Crystal  System  Functional  Remark  Initial-state Zn 1s binding-energy shift (relative to its element's mean in the defect-free film) [eV]  Initial-state Zn 1s binding-energy shift (relative to the same atom without the defect) [eV]
non-crystalline Ga-Zn oxide of metal composition Ga:Zn = 1:2  Zn atom (bonded to 4 O; 3.89 Å from the defect) at an O vacancy holding one H (charge +1; as H on metal; the missing O was bonded to 1 Ga and 3 Zn; nearest metals Ga at 1.7 Å, Zn at 2.2 Å, Zn at 2.3 Å, Zn at 2.6 Å and Zn at 3.4 Å)  r2SCAN  not checked against measurements; a learned potential made the glass; without the cell's charged background, about 0.2 eV higher per unit of positive charge; with the core hole its sign may differ  0.18  0.08
non-crystalline In-Zn oxide of metal composition In:Zn = 1:5  Zn atom (bonded to 4 O; 2.68 Å from the defect) at an O vacancy holding two H (charge 0; as two H on metals; the missing O was bonded to 4 Zn; nearest metals Zn at 1.9 Å, Zn at 1.9 Å, Zn at 2.3 Å, Zn at 2.4 Å and Zn at 3.1 Å)  r2SCAN  not checked against measurements; a learned potential made the glass; with the core hole its sign may differ  -0.07  0.19
amorphous In-Ga-Zn-O (In:Ga:Zn = 1:1:4)  Zn atom (bonded to 4 O; 3.93 Å from the defect) at interstitial H (charge +1; as a hydroxyl; nearest metals Zn at 2.3 Å, Ga at 2.6 Å, Ga at 2.7 Å, In at 2.9 Å and Zn at 2.9 Å)  r2SCAN  not checked against measurements; a learned potential made the glass; without the cell's charged background, about 0.2 eV higher per unit of positive charge; with the core hole its sign may differ  -0.32  0.04
amorphous In-Ga-Zn oxide (In:Ga:Zn = 1:1:2)  Zn atom (bonded to 4 O and 1 H; to 5 O without the defect; 1.77 Å from the defect) at interstitial H (charge -1; as H on metal; nearest metals Zn at 1.8 Å, Zn at 1.8 Å, Zn at 2.5 Å, Zn at 2.7 Å and In at 3.0 Å)  r2SCAN  not checked against measurements; a learned potential made the glass; usually not the lowest form at this charge; without the cell's charged background, about 0.2 eV higher per unit of positive charge; with the core hole its sign may differ  0.18  -0.22
low-density amorphous InGaZnO4 (5.53 g/cm³)  Zn atom (bonded to 4 O; 3.23 Å from the defect) at an O vacancy with one H 2.7 Å away (charge -1; as H on metal; the missing O was bonded to 2 In and 1 Zn; the metals nearest to the vacant site are Zn at 1.7 Å, In at 1.7 Å, In at 2.3 Å, Zn at 3.2 Å and In at 3.3 Å)  r2SCAN  not checked against measurements; a learned potential made the glass; metals trap two of the electrons, and in HSE06 such forms are almost never as stable as charge +1; without the cell's charged background, about 0.2 eV higher per unit of positive charge; with the core hole its sign may differ  0.01  -0.12
non-crystalline Ga-Zn oxide of metal composition Ga:Zn = 1:1  Zn atom (bonded to 5 O; 3.91 Å from the defect) at an O vacancy holding one H (charge -1; as H on metal; the missing O was bonded to 2 Ga and 2 Zn; nearest metals Ga at 1.7 Å, Zn at 2.1 Å, Ga at 2.3 Å, Zn at 2.4 Å and Zn at 2.8 Å)  r2SCAN  not checked against measurements; a learned potential made the glass; it may ionize in a larger cell; metals trap two of the electrons; without the cell's charged background, about 0.2 eV higher per unit of positive charge; with the core hole its sign may differ  0.16  0.03
amorphous In-Ga-Zn-O (In:Ga:Zn = 2:1:2)  Zn atom (bonded to 4 O; 3.23 Å from the defect) at an O vacancy (charge +2; the missing O was bonded to 2 In and 1 Zn; nearest metals In at 2.3 Å, Zn at 2.6 Å, Zn at 2.8 Å, In at 2.9 Å and Zn at 3.2 Å)  r2SCAN  not checked against measurements; a learned potential made the glass; without the cell's charged background, about 0.2 eV higher per unit of positive charge; with the core hole its sign may differ  0.41  0.26
amorphous In-Ga-Zn-O (In:Ga:Zn = 5:1:3)  Zn atom (bonded to 6 O; to 5 O without the defect; 2.92 Å from the defect) at interstitial H (charge -1; as a hydroxyl; nearest metals Ga at 2.3 Å, Zn at 2.4 Å, In at 2.7 Å, Zn at 2.8 Å and In at 2.9 Å)  r2SCAN  not checked against measurements; a learned potential made the glass; it may ionize in a larger cell; metals trap two of the electrons, and in HSE06 such forms are almost never as stable as charge +1; includes a lasting rearrangement of the glass; without the cell's charged background, about 0.2 eV higher per unit of positive charge; with the core hole its sign may differ  -0.95  -0.62